Calculated properties

Formula	Symmetry	System	Theory	Remark	Formation energy [eV per atom]	experimental value
ordered Sn<sub>0.25</sub>Ge<sub>0.75</sub>Se	#6	-	LDA	doubtful: it includes the strain energy of another functional's geometry	-0.25	-
TiMg<sub>2</sub>GeO<sub>6</sub>	#146	-	GGA-PBEsol	-	-2.62	-
ordered Hf<sub>0.5</sub>Ti<sub>0.5</sub>I<sub>4</sub>	#3	-	LDA	doubtful: it includes the strain energy of another functional's geometry	-1.21	-
GeF2	P212121	-	rev-vdW-DF2	-	-2.18	formation enthalpy = -157.35 kcal/mol (298 K)
Bi<sub>2</sub>Sn<sub>2</sub>Ni<sub>3</sub>	#8	-	GGA-PBE	-	-0.08	-
Zn<sub>2</sub>MgNi	#123	-	GGA-PBE	-	-0.15	-
Ni<sub>7</sub>PtCo<sub>2</sub>Fe<sub>2</sub>	#25	-	PET-OMat-S (machine-learned potential)	-	-0.07	-
Ti4Pt3CoSi8	Pm	-	r²SCAN	-	-0.48	-
ZrSi<sub>2</sub>O<sub>6</sub>	#21	-	MACE-MPA-0 (machine-learned potential)	-	-3.01	-
Al<sub>2</sub>Zn<sub>2</sub>Na	#139	-	LDA	-	0.08	-
Ge<sub>2</sub>Ga<sub>2</sub>Te<sub>5</sub>	#164	-	LDA	doubtful: it includes the strain energy of another functional's geometry	-0.12	-
CdZnBi4	F222	-	PET-OMat-S (machine-learned potential)	-	0.12	-
ordered InP<sub>0.5</sub>As<sub>0.5</sub>	#115	-	GGA-PBE	-	-0.23	-
Cr<sub>2</sub>V<sub>3</sub>C	#213	-	GGA-PBE	-	-0.09	-
Sn<sub>2</sub>CSi<sub>5</sub>	#6	-	GGA-PBE	-	0.33	-
NbHfCN	#123	-	GGA-PBEsol	-	-1.21	-
PbSiCTe	R3m	-	optB88-vdW	doubtful: it includes the strain energy of another functional's geometry	0.60	-
PbZrSr<sub>2</sub>O<sub>6</sub>	#99	-	GGA-PBE	-	-2.42	-
ordered Sn<sub>0.5</sub>Ge<sub>0.5</sub>O	#99	-	rVV10	-	-1.34	-
MoTa	#141	-	LDA	doubtful: it includes the strain energy of another functional's geometry	-0.07	-
HgSiS<sub>3</sub>	-	sheet	rev-vdW-DF2	-	-0.13	-
GeBiSb3Te7	P3m1	-	MS2	doubtful: it includes the strain energy of another functional's geometry	-0.09	-
SnZrSr<sub>2</sub>O<sub>6</sub>	#87	-	MACE-MPA-0+D3(BJ) (machine-learned potential)	-	-3.01	-
AuYNa<sub>2</sub>Cl<sub>6</sub>	#225	-	SevenNet-0 (machine-learned potential)	-	-1.52	-
MoB<sub>2</sub>	#194	-	GGA-PBE	-	-0.44	MoB2 (hexagonal, P6/mmm): formation enthalpy = -96.3 kJ/mol (298 K)
NiPdPt<sub>2</sub>Si<sub>4</sub>	#6	-	PW91	doubtful: it includes the strain energy of another functional's geometry	-0.55	-
NbTaLiNaO<sub>6</sub>	#5	-	MACE-MPA-0 (machine-learned potential)	-	-2.68	-
PbMnGd	#194	-	GGA-PBE	not the ground state	-0.07	-
LaLuAl2O6	P-3m1	-	GGA-PBEsol	doubtful: it includes the strain energy of another functional's geometry	-3.16	-
V<sub>6</sub>La<sub>4</sub>O<sub>19</sub>	#5	-	PBE+U	-	-2.98	-
Mn<sub>3</sub>CdTe<sub>4</sub>	#164	-	GGA-PBEsol	not the ground state	-0.04	-
WTa2N3	P-6m2	-	PET-OMat-S (machine-learned potential)	-	-0.86	-